Computed values

RhIr2Te2Se4 (space group C2/m, no. 12) / DFT-PBEsol / formation energy -0.38 eV per atom